crystal & symmetry & theory & reflectance (450 nm) [%] & reflectance (550 nm) [%] & reflectance (633 nm) [%] & reflectance (650 nm) [%] \\
\hline
Sr2MgAg2 & P4/mbm & r²SCAN & 58 & 71 & 76 & 76 \\
Ba2Pd2Sn & Fdd2 & r²SCAN & 41 & 49 & 58 & 58 \\
ScPt2Sn & Fm-3m & r²SCAN & 30 & 40 & 67 & 70 \\
MgCoNiGa & F-43m & r²SCAN & 45 & 53 & 61 & 62 \\
Ag5SbSe5 & C2/m & r²SCAN & 38 & 37 & 35 & 35 \\
Zr2Pt4AlSi3 & P-4m2 & r²SCAN & 44 & 52 & 51 & 51 \\
VMo2Ir3 & Pmmm & r²SCAN & 62 & 63 & 60 & 60 \\
Lu2BiO2 & I4/mmm & r²SCAN & 16 & 44 & 65 & 66 \\
Cu4Au3Al & Immm & r²SCAN & 49 & 64 & 79 & 82 \\
Th4GeAsTe2 & P2/m & r2SCAN+rVV10 & 30 & 25 & 22 & 24 \\
LiWPt6 & P4/mmm & r²SCAN & 67 & 64 & 61 & 61 \\
Mn3NiIr4 & Pmmm & r²SCAN & 67 & 64 & 62 & 62 \\
La2ZnAl3 & P63/mmc & r²SCAN & 63 & 63 & 60 & 61 \\
LaPd5 & Cmmm & r²SCAN & 44 & 51 & 53 & 54 \\
TiV2 & I4/mmm & r²SCAN & 48 & 51 & 50 & 50 \\
MgCu & R-3m & r²SCAN & 64 & 72 & 77 & 77 \\
CaMg3 & Fm-3m & r²SCAN & 72 & 72 & 72 & 72 \\
MnNi2Pt & P4/mmm & r²SCAN & 62 & 61 & 51 & 50 \\
EuCdPb & P6_3mc & r²SCAN & 60 & 64 & 59 & 58 \\
V4FeRu3 & Pmmm & r²SCAN & 63 & 57 & 56 & 56 \\
Zr2BS MAX phase & - & r²SCAN & 36 & 38 & 44 & 45 \\
ScCo2Al & Pmma & r²SCAN & 55 & 57 & 56 & 56 \\
TiNbAuAl & Pmmm & r²SCAN & 45 & 49 & 53 & 54 \\
PuMgRuRh & F-43m & r²SCAN & 49 & 54 & 54 & 55 \\